Compound	System	Theory	Remark	Vertical detachment energy (VDE) of the anion [eV]
gaseous HfCl2	name: hafnium dichloride	CCSD(T)//ωB97X-D3(BJ)	not checked against measurements	1.47
gaseous IrHF	name: fluorohydridoiridium	r2SCAN-D4//ωB97X-D3(BJ)	not checked against measurements	2.78